Calculated properties

## orthorhombic LuSeO₃Cl (space group Pnma, orthorhombic)
WC results
computed widest gap near the Fermi level: 4.521 eV
computed gap between filled and empty levels: 4.521 eV

## trigonal ordered Sc₀.₁₂₅In₀.₁₂₅Al₀.₇₅N (space group P3m1, trigonal), neutral nitrogen vacancy (V(N)) (site 1 of 8), calculated in a cell of 64 atoms
HSE06 results
computed widest gap near the Fermi level: 2.215 eV
computed gap between filled and empty levels: 0.000 eV
largest spin moment on one atom: 0.039 μB